First-principles data

According to SevenNet-0 (machine-learned potential), hexagonal AlPbZr4 (space group P-6m2) has a formation energy per atom of -0.25 eV atom⁻¹. According to LDA, cubic H6Na2Pt (space group Fm-3m) has a formation energy per atom of -0.49 eV atom⁻¹. According to SevenNet-0 (machine-learned potential), monoclinic GeO16Si6Sn (space group C2) has a formation energy per atom of -2.50 eV atom⁻¹. At the PET-MAD-S 1.6 (machine-learned potential) level, monoclinic AlAs6B2GaIn2 (space group Cm) shows a formation energy per atom of -0.16 eV atom⁻¹.